According to rev-vdW-DF2, HfZrMoS6 (space group P312) has a volume of 20.1 Å³ per atom.
According to rVV10, a (110) film of BeGeN2 (about 7 Å thick (on the ordered crystal's own axes), with Mg for the outermost Be) has a computed band gap of 1.26 eV.
According to r2SCAN+rVV10, the (010) face of RuCrO4 (space group Cmmm) (thickness t = 9.6 Å) (remark: doubtful) has a net magnetic moment of 0.50 μB per atom.
At the rVV10 level, U2PN2 (space group I4/mmm) shows a volume of 16.9 Å³ per atom.
According to HSE06, TaNb3As4Se4 (space group C2) has a computed band gap of 0.00 eV.
At the WC level, the (0001) face of Rh3Ga2Al2 (space group R-3m) (thickness t = 20.2 Å) shows a work function of 4.74 eV.
At the r2SCAN level, the (101) face of Ag3Cu7 (space group P4/mmm) (thickness t = 8.4 Å) shows a work function of 4.30 eV.
At the PBEsol level, aluminum on the boron site (Al(B)) in LaBS3 (space group C2/m) (1 in every 8 substituted) shows a substitution energy of -1.00 eV.